DFT results

Sr5PbS6 (P-31m)
functional: PET-MAD-S 1.6 (machine-learned potential)
modulus of rigidity (Hill average): 30.87 GPa
E_VRH: 77.15 GPa
C11: 85.91 GPa
C12: 35.68 GPa
C13: 26.74 GPa
C33: 113.6 GPa

HfPdGa (P-62m)
functional: DFT (PBEsol)
modulus of rigidity (Hill average): 64.53 GPa
E_VRH: 170.5 GPa
C11: 255.0 GPa
C12: 104.9 GPa
C13: 138.0 GPa
C33: 173.7 GPa

TaTi2Si3C6 (P3m1)
functional: PET-OMat-S (machine-learned potential)
modulus of rigidity (Hill average): 76.02 GPa
E_VRH: 199.7 GPa
C11: 320.0 GPa
C12: 103.7 GPa
C13: 104.9 GPa
C33: 338.6 GPa

Cu13Co2 (C2/m)
functional: EAM (force field)
modulus of rigidity (Hill average): 51.70 GPa
E_VRH: 137.4 GPa
Poisson's ratio (Voigt–Reuss–Hill average): 0.329
aggregate compressional wave velocity VP: 4.769 km/s
polycrystalline shear wave velocity: 2.409 km/s
θD from the mean sound velocity: 353.9 K